{"formula": "amorphous InGaZnO4 with 6.9 OH per nm²", "case": "O atom (bonded to 2 O) of intact adsorbed O3, coverage 0.86 per nm²", "xc": "PBEsol ΔSCF on r2SCAN+rVV10 geometries", "remark": "not checked against measurements; one small patch, and a learned potential made the glass; the surface is metastable, as it has a lower form; a bond of the surface opens; less sure, as electrons probably drifted into a level that the hole pulls down", "core-level O 1s binding-energy shift (relative to O bonded to 2 O in gaseous O3) [eV]": -7.55}
{"formula": "wurtzite AlN", "sg": "P63mc", "case": "O on N's site next to Si on Al's site, charge 0, atom: O with 3 Al at 1.77 to 1.81 Å, part of the defect", "xc": "r2SCAN ΔSCF", "remark": "such values missed their lab check", "O 1s binding energy minus that of oxygen substituting for nitrogen in charge state +1 [eV]": -2.76, "O 1s initial-state CLS vs. O_N (q = +1) [eV]": -2.89, "final-state contribution to the O 1s core-level shift relative to O on the N site in charge state +1 [eV]": 0.13}
{"formula": "SiO2 on Si(001) (model 3)", "case": "O atom (bonded to 2 Si at 1.61 to 1.62 Å with an angle of 157°; 4.7 Å into the amorphous SiO2 from the interface) in a stack", "xc": "HSE06 ΔSCF", "remark": "atoms' shifts narrowly missed their lab check; one small model of the interface", "O 1s CLS vs. mean BE inside a-SiO2 [eV]": 0.14}
{"formula": "hydroxylated α-cristobalite SiO2(101) (single silanols, 4.9 OH/nm²)", "case": "O atom (in C6H18N3O3Sn; bonded to 2 O) of the adsorbed product of the step O-Sn(NMe2)3* + O3 → O-Sn(NMe2)2(NMeCH2-OOOH)* (earlier: Sn(NMe2)4 binds at O-H and loses NMe2 as HNMe2), adsorbed at an areal density of 0.61/nm²", "xc": "r2SCAN ΔSCF on r2SCAN+rVV10 geometries", "remark": "not checked against measurements; the product may have lower forms; less sure, as electrons probably drifted into a level that the hole pulls down", "core-level O 1s binding-energy shift (relative to O bonded to 2 O in gaseous O3) [eV]": -6.41, "final-state (screening) part of the O 1s shift (relative to O bonded to 2 O in gaseous O3) [eV]": -2.23}
{"formula": "amorphous Ga2O3", "case": "O atom (neighbours Ga at 1.82 Å (which has 4 O), Ga at 1.87 Å (5 O), Ga at 1.94 Å (5 O); 3.14 Å from the defect) at an O vacancy (charge +2; the missing O was bonded to 3 Ga; nearest metals Ga at 1.8 Å, Ga at 2.2 Å, Ga at 2.4 Å, Ga at 2.4 Å and Ga at 3.2 Å)", "xc": "HSE06 ΔSCF on r2SCAN geometries", "remark": "not checked against measurements; a learned potential made the glass; includes a lasting rearrangement of the glass; without the cell's charged background, about 0.2 eV higher per unit of positive charge", "O 1s XPS binding energy shift vs. the mean over O atoms in the defect-free film [eV]": 0.34}
{"formula": "amorphous Al2O3 on ZnO(11-20)", "case": "mean line of the regular O atoms inside the amorphous Al2O3 in a stack", "xc": "PBEsol ΔSCF on HSE06 geometries", "remark": "one small model of the interface; includes this model's interface dipole", "O 1s XPS peak shift toward higher binding energy from the average position inside the ZnO [eV]": 0.49}
{"formula": "Al2O3 on In0.5Ga0.5As(001) (cation-term.)", "case": "O atom (bonded to 2 Al at 1.78 to 1.90 Å and 1 In at 2.05 Å; 4.7 Å from the defect's centre; 1.4 Å into the amorphous Al2O3 from the interface) at an O vacancy (charge 0; 4.5 Å into the amorphous Al2O3 from the interface) in a stack", "xc": "HSE06 ΔSCF", "remark": "atoms' shifts narrowly missed their lab check; one small model of the interface; the alloy is an ordered stand-in", "change in the same atom's O 1s binding energy on introducing the defect [eV]": -0.04}
{"formula": "Si(001)/SiO2/Hf0.5Zr0.5O2 stack", "case": "O atom (bonded to 2 Si at 1.60 to 1.64 Å with an angle of 140°; 3.5 Å from the defect's centre; 0.8 Å into the amorphous SiO2 from the Si/SiO2 interface at the channel's lower face) at a Si dangling bond (backed by three Si) (charge 0; spin moment 1 μB; 0.7 Å into the Si from the Si/SiO2 interface at the channel's lower face) in a stack", "xc": "r2SCAN ΔSCF on HSE06 geometries", "remark": "atoms' shifts narrowly missed their lab check; one small model of the interface; the mean of any spin-split line", "change in the same atom's O 1s binding energy on introducing the defect [eV]": -0.04}
{"formula": "amorphous indium gallium zinc oxide with an atomic ratio of In:Ga:Zn = 3:1:2", "case": "O atom (neighbours Zn at 1.97 Å (which has 4 O), In at 2.10 Å (6 O), In at 2.16 Å (5 O), In at 2.31 Å (5 O)), defect-free, melt-quenched sample 1", "xc": "r2SCAN ΔSCF", "remark": "not checked against measurements; a learned potential made the glass", "O 1s XPS binding energy shift vs. the mean over O atoms in the defect-free film [eV]": -0.20}
{"formula": "alpha-Al2O3", "case": "Hf replacing Al, charge -1, atom: O with 3 Al at 1.85 to 1.99 Å and 1 Hf at 2.22 Å, 2.2 Å from the defect", "xc": "HSE06 ΔSCF on r2SCAN geometries", "remark": "such values missed their lab check", "O 1s BE shift vs. pristine crystal [eV]": -0.50}
{"formula": "monoclinic ZrO2", "sg": "P21/c", "case": "Ba on Zr's site, charge -2, atom: O with 2 Zr at 1.94 to 2.07 Å and 1 Ba at 2.42 Å, 2.4 Å from the defect", "xc": "HSE06 ΔSCF on r2SCAN geometries", "remark": "such values missed their lab check; HSE06 may give another structure", "O 1s BE shift referenced to the same crystallographic site in the pristine host [eV]": -0.94, "O 1s core-level shift with respect to the site-averaged pristine bulk value [eV]": -1.19}
{"formula": "amorphous indium gallium zinc oxide with an atomic ratio of In:Ga:Zn = 10:1:1", "case": "O atom (of a hydroxyl; neighbours Zn at 2.06 Å (which has 4 O), In at 2.24 Å (6 O), In at 2.30 Å (6 O); H at 0.972 Å; 0.97 Å from the defect) at interstitial H (charge -1; as a hydroxyl; nearest metals Zn at 2.5 Å, In at 2.6 Å, In at 2.7 Å, In at 3.4 Å and In at 3.6 Å)", "xc": "HSE06 ΔSCF on r2SCAN geometries", "remark": "a learned potential made the glass; it may ionize in a larger cell; metals trap two of the electrons, and in HSE06 such forms are almost never as stable as charge +1; includes a lasting rearrangement of the glass; without the cell's charged background, about 0.2 eV higher per unit of positive charge", "O 1s XPS binding energy shift vs. the mean over O atoms in the defect-free film [eV]": 2.18}